DFT results

When an isolated sheet of Sn3S2Se3Te (space group No. 8) (2 ML) is calculated with PBE+D3(BJ) (remark: doubtful), the E_vac − EF is 5.29 eV.

We ran SCAN on a Si(As) center in CaMg2As2 (space group No. 164) (1 out of 12) (remark: doubtful) and found that its total spin moment ms of the cell is 0.222 Bohr magnetons and its max. atomic spin moment ms is 0.026 Bohr magnetons.

When the (11-20) surface of Ga3Al2P2As3 (space group R3m) (6.0 Å film) is calculated with SCAN, the ionization potential is 5.49 eV.

We ran DFT-r2SCAN on TiVP4O14 (space group P1) (remark: doubtful) and found that its electron effective mass m* is 3.73 m_0.

When a (11-20) slab of KGdOSe (space group No. 160) (film thickness 5.8 Å) is calculated with DFT-PBE, the average nearest-neighbor distance ⟨dNN⟩ is 2.475 Å, the vertical distance between the film's topmost and bottommost nuclei is 5.532 Å and the shortest interatomic distance d_min is 2.152 Å.

We ran MACE-MPA-0 (machine-learned potential) on a (100) slab of HfZrNbN3 (space group No. 11) (film thickness 5.6 Å) and found that its γ_surf is 2.25 J m⁻².

We ran MACE-MPA-0+D3(BJ) (machine-learned potential) on Sr2HfZrO6 (space group No. 87) and found that its volume is 13.9 Å^3/atom.

We ran vdW-DF on PtPdSi2 (space group No. 26) and found that its DOS within ~0.2 eV of EF is 0.251 states/eV per atom.